interstitial O near the interface of amorphous HfO2 on amorphous In2O3, 6.9 Å into the amorphous In2O3 from interface 1, bonded to 2 O at charge +2, bonded to 4 In at charge -2
functional: TASK
remark: one site in one model; a metastable level in HSE06; the glass itself may hold the carrier; its depth differs with its charge; the same calculation in HSE06 missed its lab check
ε(+2/+1) − E_VBM, a-In₂O₃: 0.44 eV
ε(+1/0) − E_VBM, a-In₂O₃: 0.89 eV
ε(0/-1) − E_VBM, a-In₂O₃: 1.03 eV
ε(-1/-2) − E_VBM, a-In₂O₃: 0.49 eV